Sm-type Y [R-3m] by r2SCAN meta-GGA -> colour CIELAB (L*) 78, colour CIELAB (a*) -1, colour CIELAB (b*) 1, colour CIELAB (C*) 1
Mg2Ag5 [C2/c] by r2SCAN meta-GGA -> colour CIELAB (L*) 95, colour CIELAB (a*) 0.00, colour CIELAB (b*) 6, colour CIELAB (C*) 6
DyIrSi3 [I4mm] by r2SCAN meta-GGA -> colour CIELAB (L*) 78, colour CIELAB (a*) 2, colour CIELAB (b*) 0.00, colour CIELAB (C*) 2
ZrTa5C5 [C2/m] by r2SCAN meta-GGA -> colour CIELAB (L*) 76, colour CIELAB (a*) -2, colour CIELAB (b*) 3, colour CIELAB (C*) 3